Simulation summary

r2SCAN+rVV10 gives the tetragonal polymorph of HfO₂ (P42/nmc) with 6.25% of its cation sites taken by Y and 3.12% by W (0 GPa, Hf₂₉Y₂WO₆₄ quasirandom supercell, single configuration) a Q_Bader(Y), mean of 2.27 e, a Q_Bader(Hf), mean of 2.74 e, a Q_Bader(W), mean of 3.10 e and a Q_Bader(O), mean of -1.36 e. r2SCAN+rVV10 predicts that the tetragonal polymorph of Hf₀.₅Zr₀.₅O₂ (P42/nmc) with 6.25% of its cation sites taken by Y and 3.12% by W (0 GPa, Zr₁₅Hf₁₄Y₂WO₆₄ quasirandom supercell, single configuration) has a Q_Bader(Y), mean of 2.26 e, a Q_Bader(Hf), mean of 2.74 e, a Q_Bader(Zr), mean of 2.70 e, a Q_Bader(W), mean of 3.10 e and a Q_Bader(O), mean of -1.35 e. r2SCAN+rVV10 gives antipolar orthorhombic (Pbca) ZrO2 with Y on 6.25% of the cation sites and Nb on 6.25% of the cation sites (clamped to the polar phase's (001) plane at +2% biaxial strain, in its own lowest orientation, one quasi-random Zr28Y2Nb2O64 cell) a Q_Bader(Y), mean of 2.25 e, a Q_Bader(Zr), mean of 2.69 e, a Q_Bader(Nb), mean of 2.87 e and a Q_Bader(O), mean of -1.34 e. r2SCAN+rVV10 gives the polar Pca2₁ phase of HfO₂ with 3.12 cat.% Y and H on 1.56% of anion sites (0 GPa, Hf₃₁YO₆₃H quasirandom supercell, single configuration) a Q_Bader(Y), mean of 2.23 e, a Q_Bader(Hf), mean of 2.73 e, a Q_Bader(O), mean of -1.37 e and a Q_Bader(H), mean of -0.66 e.